DFT results

LAK on r2SCAN geometries gives a Zn atom (bonded to 3 O; to 4 O without the defect; 2.68 Å from the defect) at an O vacancy (charge 0; the missing O was bonded to 1 In and 3 Zn; nearest metals In at 1.8 Å, Zn at 1.9 Å, Zn at 2.1 Å, Zn at 2.7 Å and Zn at 3.7 Å) in amorphous 5:1:6 indium-gallium-zinc oxide (remark: such values missed their lab check; a learned potential made the glass) a ⁶⁷Zn quadrupole coupling C_Q (eQV_zz/h) of 55.1 MHz. PBEsol on r2SCAN geometries predicts that Sb migration by the vacancy mechanism in Ni2Al3 [P-3m1] (starting from Sb on Ni's site and a vacancy of Ni, whose lowest pair has Sb moved to Al's site) (remark: not checked against measurements; may not be converged with the cell's size; the host rearranges differently round the pair and the lone vacancy) has an Eb(solute–vacancy), with Eb > 0 for attraction of 1.44 eV.